Simulation summary

When H migration by the interstitial mechanism in Rh in Fm-3m (no tunneling) is calculated with r2SCAN + harmonic transition-state theory (remark: this method missed its lab check on activation energies), the log10 of the diffusivity in m²/s (100 °C) is -12.5, the log10 of the diffusivity in m²/s (400 °C) is -9.7, the log10 of the diffusivity in m²/s (800 °C) is -8.5, the activation energy of diffusion (Arrhenius slope at 400 °C) is 0.45 eV and the log10 of the diffusion prefactor D0 in m²/s (400 °C) is -6.4.